Computed values

Q: What does DFT-PBEsol give for a neutral Ag vacancy in RbAgI2 in I-4m2 (36-atom cell)?
A: The computed width of the largest electronic gap close to EF is 2.196 eV and the computed E_LUMO − E_HOMO is 0.000 eV.

Task: estimate the LMBJ result for Zn4Sn3SiP8 in C2.
Answer: directional harmonic mean hole mass ⟨1/mh*⟩⁻¹ 0.288 m_0

Q: What does DFT-r2SCAN give for the (110) surface plane of MgTe3Zn2 in C2221 (film 11.8 angstroms in thickness)?
A: The VBM depth below vacuum is 5.9 eV.

Q: What does DFT-PBEsol give for InMg2SnSr in I4mm?
A: The incompressibility is 41 GPa.

Task: estimate the DFT-r2SCAN result for the (110) surface plane of Bi2HfMgNi2 in I-42d (film 4.4 angstroms in thickness).
Answer: E_vac − E_CBM 3.7 eV

Q: What does DFT-PBEsol give for the (100) surface of Zn5SeTe4 in I-4m2 (6.4 Å film)?
A: The E_vac − E_CBM is 3.8 eV.

Task: estimate the HLE17 result for Ga on the Sn site (Ga_Sn) in GeS2Se2Sn in P21/m (1-in-4 replacement) (remark: doubtful: the moment doesn't fit the electron count, so bands are partly filled on this k-mesh).
Answer: computed width of the largest electronic gap close to EF 0.280 eV and computed E_LUMO − E_HOMO 0.000 eV

Q: What does PET-OMat-S (machine-learned potential) give for a neutral missing Sn atom (v_Sn) in Ni9SbSn2 in I4/mmm (48-site supercell, all Δμ = 0 relative to the elemental phases)?
A: The E_f is 2.8 eV.

Task: estimate the r2SCAN+SOC result for Ag7Au2 in C2/m.
Answer: atomic volume 17 Å3/atom

Task: estimate the MS1 result for the (001) surface plane of AsLa2Se in I41/amd (film 6.1 angstroms in thickness) (remark: doubtful: it includes the strain energy of another functional's geometry).
Answer: surface energy per unit area 0.6 J m⁻²

Task: estimate the mTASK result for Co4Cu2Ni in R-3m.
Answer: N(E) within ~0.2 eV of EF 0.610 states/eV per atom, spin polarization near the Fermi level -61.18 % and maximum site-projected spin moment 1.915 μB

Task: estimate the DFT-HSE06 result for Ga on the Pt site (Ga_Pt) in AgPt2Zr in I4/mmm (1-in-16 replacement).
Answer: energy of substitution 1.3 eV

Task: estimate the BEEF-vdW result for the (11-20) surface of CoPtGe4 in R-3m (8.1 Å film) (remark: doubtful: it includes the strain energy of another functional's geometry).
Answer: surface energy per unit area 0.8 J m⁻²

Q: What does DFT-r2SCAN give for neutral Au on the Sc site (Au_Sc) (site 2 of 2) in AuScSi in P-6m2 (supercell size: 24 atoms) (remark: doubtful: the average over energy may be far from the value at the Fermi level itself, and can even change the other way)?
A: The N(E) within ~0.4 eV of EF is 0.274 states/eV per atom.

In experiments on bulk BrK (Fm-3m), the band gap is 7.3 eV (300 K).
Task: estimate the DFT-HSE06 result for the (001) surface plane of rock salt BrK in Fm-3m (film 19.7 angstroms in thickness).
Answer: computed Eg (direct) 5.502 eV

Task: estimate the DFT-PBEsol result for Mg2Pt9Sn in P4/mmm.
Answer: N(E) within ~0.4 eV of EF 0.672 states/eV per atom